r²SCAN gives (111) cleavage through a layer of substitutional Cu on Al sites in Al in Fm-3m, #225 (Cu areal density 3.63 nm⁻², i.e. 1 per 4 in-plane primitive cells, uncharged cell, interlayer spacing 2.30 Å at the cut) a decohesion stress at 2.2 Å opening without atomic relaxation of 2.45 GPa.
GGA-PBEsol gives cleavage along a (0001) plane decorated with H interstitials in Co in P63/mmc, #194 (19.12 H atoms/nm² (1 per primitive in-plane cell), charge-neutral supercell, cleaved between atomic layers 1.98 Å apart) a decohesion stress at 0.25 Å opening without atomic relaxation of 25.4 GPa, a decohesion stress at 0.45 Å opening without atomic relaxation of 30.6 GPa, a decohesion stress at 0.65 Å opening without atomic relaxation of 28.6 GPa, a decohesion stress at 0.9 Å opening without atomic relaxation of 22.7 GPa, a decohesion stress at 1.4 Å opening without atomic relaxation of 10.9 GPa and a decohesion stress at 2.2 Å opening without atomic relaxation of 2.65 GPa.
r²SCAN predicts that (0001) cleavage through a layer of substitutional P on Ru sites in Ru in P63/mmc, #194 (P areal density 3.95 nm⁻², i.e. 1 per 4 in-plane primitive cells, uncharged cell, interlayer spacing 2.13 Å at the cut) has a decohesion stress at 0.25 Å opening without atomic relaxation of 27.4 GPa, a decohesion stress at 0.45 Å opening without atomic relaxation of 32.7 GPa, a decohesion stress at 0.5 Å opening without atomic relaxation of 32.9 GPa, a decohesion stress at 0.65 Å opening without atomic relaxation of 31.8 GPa, a decohesion stress at 0.9 Å opening without atomic relaxation of 27.3 GPa and a decohesion stress at 1.4 Å opening without atomic relaxation of 16.8 GPa.
r²SCAN predicts that (111) cleavage through a layer of substitutional Mn on Cu sites in Cu in Fm-3m, #225 (Mn areal density 4.52 nm⁻², i.e. 1 per 4 in-plane primitive cells, uncharged cell, interlayer spacing 2.06 Å at the cut) has a decohesion stress at 2.2 Å opening without atomic relaxation of 3.98 GPa.